Computed values

zinc(II) selenide, In hopping between interstitial positions, q = +3
functional: RPA+ on HSE06's orbitals
remark: this method missed its lab check
Em (3D): 1.78 eV

D03 Ta3W, Ta hopping between interstitial positions, path: the easiest
functional: r²SCAN on a learned potential's paths
diffusion barrier: 0.31 eV

gallium(III) arsenide, Al hopping between interstitial positions, q = +3
functional: r²SCAN
Em (3D): 0.92 eV

rhombohedral elemental antimony, Sb hopping between interstitial positions, path: the easiest
functional: r²SCAN+rVV10 on a learned potential's paths
diffusion barrier: 0.14 eV